{"compound": "aminated monoclinic HfO2(001), with 3.8 bridging NH2 and 3.8 bridging OH per nm²", "system": "surface Hf atom (bonded to 6 O; 1.7 Å below the adsorbate-free surface's top heavy atom) beside intact adsorbed O3, coverage 0.95 per nm²", "method": "HSE06 ΔSCF on r2SCAN+rVV10 geometries", "remark": "its lab check passed, but had no case like this; the surface is metastable, as it has a lower form; its calibration, in a metal, may not carry over; at best metastable, as a reacted form is lower; a bond of the surface opens; less sure for a transition metal in a compound", "Hf 4f7/2 core ionization energy (relative to the vacuum level of the surface with no adsorbate, calibrated using one experimental peak) [eV]": 20.84}